Simulation summary

Compound & Case & Method & Remark & Result \\
\hline
bare W(110) surface & reaction Hf(OiPr)4 → C12H27HfO4* + H* (by C-H scission; Hf(OiPr)4 = tetraisopropoxohafnium) at a full inhibitor layer of butanethiol (bound by BuSH → C4H9* + S* + ½ H2; 2.7 per nm²), less one molecule per cell,, 1.48 nm² supercell, gas pressure 10 Pa & transition-state theory on rev-vdW-DF2//r2SCAN+rVV10 & not checked against measurements; a higher saddle may lie on the way; an unconfirmed saddle; the inhibitors move aside, over an unknown barrier; with estimated vibrations & Arrhenius activation energy E$_a$ with the adsorbed state as initial state, T = 250 °C 1.10 eV; log10(k/s⁻¹) from the adsorbed state at 250 °C 1.8; base-10 logarithm of the reactive sticking coefficient, 250 °C -3.8 \\
(3 NH$_2$ + 1 NH$_3$) per 4 top Al atoms on AlN(0001) & bis(tert-butylimido)bis(dimethylamido)molybdenum adsorbed, surface cell area 1.00 nm² & rev-vdW-DF2//r2SCAN+rVV10 & not checked against measurements; crowded by its periodic images; the polar slab has an unscreened field & adsorption energy of the intact molecule, negative when bound -0.86 eV \\
Al(CH$_3$)$_3$I adsorbate on Mo(110) & - & r2SCAN+rVV10//rev-vdW-DF2 & the same calculation in rev-vdW-DF2 missed its lab check; an adsorbate has partly split; a pose with a barely broken bond is lower; some starts fell apart, so it may be short-lived & ΔE$_f$ [Al(s), CH$_4$(g), HI(g), H$_2$(g) reference] -1.48 eV \\
monoclinic (P21/c) HfO2 with Sc on 3.12% of the cation sites and Nb on 3.12% of the cation sites & stress-free, one quasi-random Hf30ScNbO64 cell & r2SCAN+rVV10 & - & beta angle of the monoclinic unit cell 99.3 degrees; crystal volume per cation-sublattice site 34.15 Å3 \\
C₃-back-bonded Si dangling bond near the polar-face interfaces of nitrided SiO$_2$ with 4H-SiC & 0.7 Å into the 4H-SiC from interface 1, the Si face, (0001), of 4H-SiC against nitrided SiO2, total charge 0, reaction: Si-H + H′2 → Si-H′ + HH′ & r2SCAN meta-GGA & one path at one site in one model; the same calculation in HSE06 missed its lab check & barrier for the forward reaction 2.43 eV; back-reaction barrier, E$_b$,rev 2.43 eV; E$_{FS}$ − E$_{IS}$ 0.00 eV \\
amorphous indium zinc oxide with an atomic In:Zn ratio of 1:3 & In atom (neighbours O at 2.09, 2.13, 2.14, 2.16 and 2.22 Å; nearest metal Zn at 2.96 Å; 4.01 Å from the defect) at interstitial H (charge 0; as H on metal; nearest metals Zn at 1.7 Å, Zn at 2.0 Å, Zn at 2.2 Å, Zn at 2.7 Å and Zn at 2.8 Å) & LAK on r2SCAN geometries & a learned potential made the glass; the structure isn't a minimum in HSE06; this form is never the stable one in HSE06 & s-projected atomic spin population (PAW sphere) -0.002 electrons; p-electron spin moment of the atom within its PAW sphere 0.000 electrons; local d spin magnetization in the PAW sphere 0.002 electrons \\
[AlMe2Cl]2 adsorbed on α-cristobalite SiO2(101) with 4.9 single silanols per nm² & not dissociated, surface concentration 0.61E14 cm-2 & r2SCAN+rVV10 & partly dissociated, with a bond stretched by over 18% & energy cost of deforming the surface to its adsorbed geometry 0.50 eV; adsorbate preparation energy 1.42 eV; ΔE$_{int}$ of the deformed adsorbate and slab -2.87 eV; E$_{ads}$,nl (nonlocal dispersion part of the adsorption energy) -0.43 eV \\
amorphous InGaZnO$_4$ (a-InGaZnO$_4$) & O vacancy holding two H (charge +2) & r2SCAN meta-GGA & not checked against measurements; a learned potential made the glass; without the cell's charged background, about 0.2 eV higher per unit of positive charge; with the core hole its sign may differ; some sites aren't minima in HSE06; some sites include a lasting rearrangement of the glass & average over 15 defect sites of the mean initial-state O 1s core-level binding-energy shift of non-hydroxyl O atoms within 4 Å of the defect, relative to the same atoms without the defect 0.14 eV; minimum over 15 defect sites of the mean initial-state O 1s core-level binding-energy shift of non-hydroxyl O atoms within 4 Å of the defect, relative to the same atoms without the defect 0.04 eV; highest of 15 per-site averages of the initial-state O 1s XPS binding energy shift for non-hydroxyl oxygen within 4 Å of the defect, with respect to the same atoms in its absence 0.28 eV \\
reaction in which H$_2$O$_2$ in water oxidizes the silicon–germanium bond of the SiGe model cluster Si(GeH$_3$)(OH)$_2$-GeH$_3$ & explicit solvation by 3 extra waters, 1 molar etchant, oxidation in more than one elementary step & ωB97M-V/SMD//B3LYP-D4 & this method missed its lab check; the change with temperature is unreliable; ωB97M-V's barriers for Ge and SiGe are far above those from measured etch rates & maximum Gibbs energy rise from the reactants or any minimum to a later transition state at 80 °C 111.2 kJ/mol; decadic logarithm of the Eyring–Polanyi rate per bond in s⁻¹ at 80 °C with etchant at 1 mol dm⁻³ -3.6 \\
Ni2In-type AlZr$_2$ & - & RPBE//rev-vdW-DF2 & not checked against measurements & Gibbs free energy of formation at 200 °C (harmonic approximation) -0.335 eV/atom; Gibbs free energy of formation at 300 °C (harmonic approximation) -0.331 eV/atom; Gibbs free energy of formation at 400 °C (harmonic approximation) -0.327 eV/atom \\
polar Pca2₁ phase of Hf$_{0.5}$Zr$_{0.5}$O$_2$ with 6.25 cat.% Sc and compensating vacancies on 1.56% of O sites & film orientation (111), biaxial strain -3%, one Hf$_{15}$Zr$_{15}$Sc$_2$O$_{63}$ SQS, switching path: uniform, polar ↔ spacer layer swap & r2SCAN+rVV10 & - & cell volume per cation at the saddle point 32.76 Å3; calculated VBM–CBM gap (at the transition state) 4.2 eV \\
isolated F⁰–Mo⁰ atom pair & lowest electronic state found, head-on collision, vs. center-of-mass energy & scalar-relativistic MP2 & not checked against measurements & apsis of the collision at 1 eV 1.431 Å; apsis of the collision at 3 eV 1.381 Å; apsis of the collision at 10 eV 1.253 Å; apsis of the collision at 30 eV 1.077 Å; apsis of the collision at 100 eV 0.850 Å; apsis of the collision at 300 eV 0.658 Å \\
reaction Ni(tmeda)(CH3)Cl* → Ni(tmeda)Cl* + CH3* on Al/Ni-terminated NiAl(110) & tmeda: tetramethylethylenediamine & r2SCAN+rVV10//rev-vdW-DF2 & this method puts whole depositions too far uphill; a bond is so stretched that an adsorbate may be little more than its pieces & reaction energy at infinite separation of the adsorbed species -0.82 eV \\
sublimation 1/2 Cd2(S2CNEt2)4(s) → CdC10H20N2S4(g) & molecular solid crystallizing in P21/c, primitive cell containing 2 formula units & r2SCAN-D4//rev-vdW-DF2 & the same calculation in rev-vdW-DF2 missed its lab check on differences between like compounds & magnitude of the static lattice energy (vibrations neglected) 157.3 kJ/mol; enthalpy of sublimation at 298 K 153.7 kJ/mol \\
beta-gallium oxide & fluorine-sulfur pair (FO–SO), charge +1, on the O site with 3 Ga at 1.84 to 1.94 Å, atom: S with 3 Ga at 2.18 to 2.31 Å, 1 F at 2.80 Å and 1 O at 2.82 Å, part of the defect & HSE06 ΔSCF on r2SCAN geometries & such values missed their lab check, which had only other elements & S 2p binding energy minus that of sulfur substituting for oxygen in charge state 0 0.37 eV \\
Hf(NH$_2$)Cl$_2$ on the mixed hafnium/nitrogen-terminated HfN (100) surface & - & rev-vdW-DF2 & - & intra-adsorbate N–H bond length 1.03 Å \\
gaseous CH2CHO & name: vinoxy radical & ωB97X-D3(BJ) & - & shortest C–H bond distance 1.084 Å; longest bonded C–H distance 1.105 Å; d(C–C) 1.426 Å; C–O bond length 1.229 Å \\
amorphous MoO3 with 4.1 OH per nm² (a model of molybdenum's native oxide) & MoCl5 adsorbed on a full inhibitor layer of 3-hexyne (bound by hexyne + H* → C6H11*; 2.7 per nm²), 1.46 nm² cell, gas at 10 Pa & transition-state theory on HSE06-D3(BJ)//r2SCAN+rVV10 & not checked against measurements; one patch of a glass that a learned potential made; with estimated vibrations & log10(equilibrium coverage) of the molecularly adsorbed species at 400 °C, as a fraction of sites and with reactions neglected -9.8 \\
wurtzite AlN with Mg on 16.7% of the cation sites and Hf on 16.7% of the cation sites & (0001) film at +2% biaxial strain, one quasi-random Al32Mg8Hf8N48 cell & r2SCAN+rVV10 & - & mean Al charge state from Bader partitioning, positive for electron loss 2.49 e; mean Mg charge state from Bader partitioning, positive for electron loss 1.70 e; mean Hf charge state from Bader partitioning, positive for electron loss 2.34 e; mean N charge state from Bader partitioning, positive for electron loss -2.33 e \\
4H-silicon carbide & chlorine-nitrogen pair (ClC–NC), 4H polytype, charge +2, C1 symmetry, atom: the defect's N, with 3 Si as neighbours & r2SCAN meta-GGA & - & largest eigenvalue of the on-site force-constant matrix (all other atoms held fixed) 31.3 eV/Å²; intermediate principal value of the onsite force-constant tensor Φ$_{ii}$ (all other atoms clamped) 29.7 eV/Å²; minimum principal value of the onsite force-constant tensor Φ$_{ii}$ (all other atoms clamped) 5.24 eV/Å² \\
wurtzite AlN with Mg on 12.5% of the cation sites and Hf on 12.5% of the cation sites, with the dopants confined to every second basal plane & stress-free, Al36Mg6Hf6N48 cell, single domain & DFT (PBEsol) & the same calculation in r2SCAN+rVV10 missed its lab check & piezoelectric coefficient d$_{33}$ 10.7 pm/V; piezoelectric coefficient d$_{31}$ -4.2 pm/V; piezoelectric coefficient d$_{15}$ -4.1 pm/V; film piezoelectric modulus d33,f under substrate clamping, along c 6.95 pm/V \\
solid In(C4H10NO)(Me)2 (C4H10NO has SMILES CNCCC[O-]) & molecular crystal, space group P21, 2 formula units per primitive cell, hypothetical packing copied from the Ga analogue & rev-vdW-DF2 & this method missed its lab check on differences between like compounds; the real compound may be bridged, and far less volatile & ΔE$_{ZPE}$ (gas minus crystal) -5.0 kJ/mol \\
amorphous Si3N4 with 4.3 NH2 and 4.3 NH per nm² & reaction C2H3O2* + H2 → AcOH + H* at a full inhibitor layer of acetic acid (bound by AcOH + NH2* → C2H3O2* + NH3; 4.3 per nm²), 1.16 nm² cell & optB88-vdW//r2SCAN+rVV10 & r2SCAN+rVV10 missed its lab check on layers' densities and losses; its edge-sharing tetrahedra may be unusually reactive; one patch of a glass that a learned potential made; the slab has a lower form & energy barrier with respect to the adsorbed state 2.05 eV; transition-state energy relative to the separated reactants 1.92 eV; adsorbed-product state energy with respect to the isolated reactants 0.34 eV; net reaction energy with reactants and products at infinite separation 1.14 eV; product desorption energy 0.80 eV \\
the gas-phase reaction Ni(allyl)(hfac) → Ni(allyl) + hfac & hfac: hexafluoroacetylacetonato & ωB97M-V//PBE0-D3(BJ) & not checked against measurements; unsure, as CCSD(T) disagrees & bond dissociation enthalpy at 298 K 469.8 kJ/mol; Gibbs free energy change of the reaction at 298 K and 1 bar 404 kJ/mol; Gibbs free energy change of the reaction at 500 K and 1 bar 357 kJ/mol; Gibbs free energy change of the reaction at 700 K and 1 bar 311 kJ/mol \\
w-ZnO:Mg with Mg at 33.3% of cation sites & (0001) film, +3% biaxial strain, one Zn$_{32}$Mg$_{16}$O$_{48}$ SQS & r2SCAN meta-GGA & the same calculation in HSE06 missed its lab check & calculated VBM–CBM gap (counting any defect levels) 2.1 eV \\
a-InGaZnO (In:Ga:Zn = 3:2:1) & O atom (bonded to 4 In; 2.77 Å from the defect) at interstitial H (charge +1; as a hydroxyl; nearest metals Ga at 2.4 Å, In at 2.6 Å, In at 2.9 Å, In at 2.9 Å and In at 3.1 Å) & HSE06 on r2SCAN geometries & such values missed their lab check; a learned potential made the glass; includes a lasting rearrangement of the glass & electric quadrupole coupling constant C_Q of the O-17 nucleus -2.31 MHz \\
CsCl-type InRh & relaxed using the r2SCAN functional & HSE06 hybrid DFT & the lattice has imaginary phonons at 295 K in one or more functionals & ρλ at constant λ 15.5 ×10⁻¹⁶ Ω m² \\
an extra Sc atom in amorphous Si3N4 & charge +2, Fermi level at mid-gap, mean over cells' lowest sites & r2SCAN meta-GGA & not checked against measurements; a learned potential made the glass; the guest binds to a flaw of the glass in some cells; an electronic state is unsure; the glass settled further in some cells & solution energy referenced to bulk Sc -0.90 eV; E$_{sol}$ (ref. free Sc atom) -4.91 eV \\
a shorted capacitor of tetragonal (P4mm) PbTiO3 (001) between RuO2-ended SrRuO3(001) electrodes & 17 cation planes thick, ending in PbO, cubic perovskite SrRuO3 strained to fit the film, abrupt single-domain model, with Sr in place of all the outermost cations at its top interface, polarized toward the top interface, planes counted from the interface that the polarization points away from & r2SCAN+rVV10 & not checked against measurements & layer-resolved out-of-plane cation–anion polar shift (cation layer 1) 0.23 Å; layer-resolved out-of-plane cation–anion polar shift (cation layer 2) 0.17 Å; layer-resolved out-of-plane cation–anion polar shift (cation layer 3) 0.24 Å; layer-resolved out-of-plane cation–anion polar shift (cation layer 4) 0.19 Å; layer-resolved out-of-plane cation–anion polar shift (cation layer 5) 0.23 Å; layer-resolved out-of-plane cation–anion polar shift (cation layer 6) 0.19 Å \\
pristine Co(0001) & Cl atom (bonded to 3 Co of the surface) of reacted MoO2Cl2 (split into ClMoO2 (on Co) and Cl (on Co)), adsorbed at a surface density of 1.19 × 10¹⁴ per cm² & RPBE ΔSCF on r2SCAN+rVV10 geometries & not checked against measurements; other products may be lower & Cl 2p3/2 core-level shift (CLS) from Cl bound to Mo in gas-phase MoO$_2$Cl$_2$ after conversion to the vacuum scale by adding the adsorbate-free surface's work function -3.01 eV \\
bare TiN(100) & reaction [C2H3O2]* + Mo(PhEt)2 → [C2H3O2]Mo(PhEt)* + PhEt (Mo(PhEt)2 = bis(ethylbenzene)molybdenum) at a full inhibitor layer of acetic acid (bound by AcOH → C2H3O2* + ½ H2; 5.6 per nm²), less one molecule per cell,, 1.78 nm² cell, gas at 10 Pa & transition-state theory on optB88-vdW//r2SCAN+rVV10 & not checked against measurements; from a constrained structure, not a true saddle; with estimated vibrations & log10 of the site-normalised net rate (s⁻¹) at 150 °C, parallel reactions not considered -26.1; log10 of the site-normalised net rate (s⁻¹) at 250 °C, parallel reactions not considered -21.3; log10 of the site-normalised net rate (s⁻¹) at 350 °C, parallel reactions not considered -18.1 \\
m-hafnium oxide & fluorine-hydrogen pair (F$_\text{i}$–H$_\text{i}$), charge -1, spin 1/2, about C1 symmetry, nucleus: Hf with 7 O at 2.07 to 2.25 Å, 3.19 Å from the atom with the most spin & DD-PBE0 on HSE06 geometries & hardly checked against measurements for such a metal; this charge is never the stable one; the orbital term is left out, and may be large; the isotropic part lacks core polarization & Hf-177 isotropic HFCC -18.2 MHz; axial part (A∥ − A$_{iso}$)/2 of the ¹⁷⁷Hf hyperfine tensor 5.73 MHz \\